low-density a-InGaZnO4 (ρ = 5.53 g/cm³), In atom (neighbours O at 2.15, 2.15, 2.18, 2.22, 2.30 and 2.45 Å; H at 2.15 Å; nearest metal Zn at 2.93 Å; 2.15 Å from the defect) at interstitial H (charge 0; as H on metal; nearest metals Zn at 1.8 Å, In at 2.2 Å, In at 3.0 Å, Zn at 3.1 Å and Zn at 3.3 Å)
functional: DFT (r2SCAN)
remark: a learned potential made the glass; the structure isn't a minimum in HSE06; this form is never the stable one in HSE06
l = 0 component of the spin population in the atom's PAW augmentation sphere: -0.006 electrons
p-electron spin moment of the atom within its PAW sphere: -0.001 electrons
d-orbital spin population in the atom's PAW sphere: 0.007 electrons

a-In2O3, In atom (neighbours O at 2.12, 2.14, 2.18, 2.21, 2.22 and 2.29 Å; nearest metal In at 3.00 Å; 4.63 Å from the defect) at an O vacancy holding one H (charge 0; as H on metal; the missing O was bonded to 3 In; nearest metals In at 1.6 Å, In at 2.1 Å, In at 2.4 Å, In at 3.1 Å and In at 3.8 Å)
functional: HSE06 on r²SCAN geometries
remark: a learned potential made the glass; this form is never the stable one in HSE06
l = 0 component of the spin population in the atom's PAW augmentation sphere: 0.003 electrons
p-electron spin moment of the atom within its PAW sphere: 0.003 electrons
d-orbital spin population in the atom's PAW sphere: 0.002 electrons

a-GaZnO (Ga:Zn = 5:1), Ga atom (neighbours O at 1.81, 1.85 and 1.86 Å; H at 1.57 Å; nearest metal Zn at 3.10 Å; 1.57 Å from the defect) at an O vacancy holding two H (charge +1; as two H on metals; the missing O was bonded to 2 Ga and 2 Zn; nearest metals Ga at 2.0 Å, Zn at 2.0 Å, Zn at 2.3 Å, Ga at 2.4 Å and Ga at 3.3 Å)
functional: LAK on r²SCAN geometries
remark: a learned potential made the glass; this form is never the stable one in HSE06
l = 0 component of the spin population in the atom's PAW augmentation sphere: 0.008 electrons
p-electron spin moment of the atom within its PAW sphere: 0.016 electrons
d-orbital spin population in the atom's PAW sphere: 0.003 electrons

amorphous In-Ga-Zn oxide (In:Ga:Zn = 2:1:3), O atom (neighbours Zn at 2.04 Å (which has 5 O), In at 2.07 Å (3 O), In at 2.18 Å (6 O), In at 2.27 Å (6 O); 2.77 Å from the defect) at an O vacancy (charge +1; the missing O was bonded to 1 In and 2 Zn; nearest metals In at 1.4 Å, Zn at 2.5 Å, Zn at 2.8 Å, In at 3.0 Å and Zn at 3.2 Å)
functional: DFT (r2SCAN)
remark: a learned potential made the glass; this form is never the stable one in HSE06
l = 0 component of the spin population in the atom's PAW augmentation sphere: 0.005 electrons
p-electron spin moment of the atom within its PAW sphere: 0.077 electrons

a-GaZnO (Ga:Zn = 2:1), Zn atom (neighbours O at 1.95, 1.96, 1.97, 2.11 and 2.50 Å; nearest metal Zn at 2.90 Å; 4.11 Å from the defect) at an O vacancy (charge +1; the missing O was bonded to 2 Ga and 2 Zn; nearest metals Ga at 1.8 Å, Zn at 2.1 Å, Ga at 2.4 Å, Zn at 2.5 Å and Ga at 3.4 Å)
functional: LAK on r²SCAN geometries
remark: a learned potential made the glass; this form is never the stable one in HSE06
l = 0 component of the spin population in the atom's PAW augmentation sphere: 0.003 electrons
p-electron spin moment of the atom within its PAW sphere: 0.003 electrons
d-orbital spin population in the atom's PAW sphere: 0.001 electrons

amorphous mixed oxide of indium, gallium and zinc in the atomic proportions 2:1:1, In atom (neighbours O at 2.11, 2.12, 2.17, 2.20 and 2.21 Å; nearest metal Ga at 3.10 Å; 4.76 Å from the defect) at an O vacancy holding one H (charge 0; as H on metal; the missing O was bonded to 1 In, 1 Ga and 1 Zn; nearest metals Zn at 2.0 Å, Ga at 2.2 Å, In at 2.2 Å, Ga at 3.0 Å and Zn at 3.5 Å)
functional: DFT (r2SCAN)
remark: a learned potential made the glass; the structure isn't a minimum in HSE06; it may ionize in a larger cell; this form is never the stable one in HSE06
l = 0 component of the spin population in the atom's PAW augmentation sphere: 0.004 electrons
p-electron spin moment of the atom within its PAW sphere: 0.006 electrons
d-orbital spin population in the atom's PAW sphere: 0.005 electrons

amorphous mixed oxide of indium, gallium and zinc in the atomic proportions 3:2:1, In atom (neighbours O at 2.00, 2.12, 2.16 and 2.19 Å; nearest metal Ga at 2.83 Å; 1.94 Å from the defect) at an O vacancy (charge +1; the missing O was bonded to 3 In and 1 Ga; nearest metals Ga at 1.5 Å, In at 1.9 Å, In at 2.3 Å, In at 2.9 Å and Ga at 3.7 Å)
functional: DFT (r2SCAN)
remark: a learned potential made the glass; this form is never the stable one in HSE06
l = 0 component of the spin population in the atom's PAW augmentation sphere: 0.027 electrons
p-electron spin moment of the atom within its PAW sphere: 0.043 electrons
d-orbital spin population in the atom's PAW sphere: 0.016 electrons

a-InZnO (In:Zn = 1:2), In atom (neighbours O at 2.06, 2.13, 2.18, 2.32 and 2.43 Å; nearest metal In at 3.18 Å; 6.34 Å from the defect) at an O vacancy (charge +1; the missing O was bonded to 1 In and 3 Zn; nearest metals Zn at 1.7 Å, In at 1.8 Å, Zn at 2.2 Å, Zn at 2.7 Å and In at 3.2 Å)
functional: DFT (r2SCAN)
remark: a learned potential made the glass; it may ionize in a larger cell; this form is never the stable one in HSE06
l = 0 component of the spin population in the atom's PAW augmentation sphere: 0.003 electrons
p-electron spin moment of the atom within its PAW sphere: 0.000 electrons
d-orbital spin population in the atom's PAW sphere: 0.000 electrons

amorphous In-Zn oxide (In:Zn = 2:1), O atom (neighbours In at 2.13 Å (which has 6 O), In at 2.13 Å (4 O), In at 2.14 Å (6 O), In at 2.31 Å (6 O); 3.58 Å from the defect) at an O vacancy (charge +1; the missing O was bonded to 4 In; nearest metals In at 2.0 Å, In at 2.3 Å, In at 2.4 Å, In at 2.8 Å and Zn at 3.7 Å)
functional: HSE06 on r²SCAN geometries
remark: a learned potential made the glass; the structure isn't a minimum in HSE06; it may ionize in a larger cell; this form is never the stable one in HSE06
l = 0 component of the spin population in the atom's PAW augmentation sphere: 0.005 electrons
p-electron spin moment of the atom within its PAW sphere: 0.032 electrons

amorphous In-Ga-Zn oxide (In:Ga:Zn = 10:1:1), H atom (neighbours Zn at 1.75 Å (which has 4 O), In at 2.23 Å (5 O); nearest O at 2.20 and 2.45 Å) with the most spin in its sphere at interstitial H (charge 0; as H on metal; nearest metals Zn at 1.7 Å, In at 2.2 Å, In at 2.8 Å, In at 3.0 Å and Ga at 3.2 Å)
functional: LAK on r²SCAN geometries
remark: a learned potential made the glass; the structure isn't a minimum in HSE06; this form is never the stable one in HSE06
l = 0 component of the spin population in the atom's PAW augmentation sphere: 0.204 electrons

amorphous mixed oxide of indium, gallium and zinc in the atomic proportions 2:1:2, Zn atom (neighbours O at 1.90 and 1.98 Å; H at 1.61 Å; nearest metal In at 2.82 Å; 1.61 Å from the defect) at an O vacancy holding one H (charge 0; as H on metal; the missing O was bonded to 2 In and 1 Zn; nearest metals Zn at 1.8 Å, In at 2.1 Å, In at 2.4 Å, Zn at 2.9 Å and Ga at 3.6 Å)
functional: DFT (r2SCAN)
remark: a learned potential made the glass; this form is never the stable one in HSE06
l = 0 component of the spin population in the atom's PAW augmentation sphere: 0.029 electrons
p-electron spin moment of the atom within its PAW sphere: 0.057 electrons
d-orbital spin population in the atom's PAW sphere: 0.010 electrons

amorphous mixed oxide of indium, gallium and zinc in the atomic proportions 2:3:1, O atom (neighbours Ga at 1.90 Å (which has 4 O), Ga at 1.93 Å (3 O), Zn at 2.12 Å (5 O), In at 2.48 Å (6 O); 2.84 Å from the defect) at an O vacancy (charge +1; the missing O was bonded to 1 In and 2 Ga; nearest metals Ga at 1.7 Å, In at 2.1 Å, Ga at 2.6 Å, Ga at 2.6 Å and Ga at 3.4 Å)
functional: LAK on r²SCAN geometries
remark: a learned potential made the glass; this form is never the stable one in HSE06
l = 0 component of the spin population in the atom's PAW augmentation sphere: 0.009 electrons
p-electron spin moment of the atom within its PAW sphere: 0.075 electrons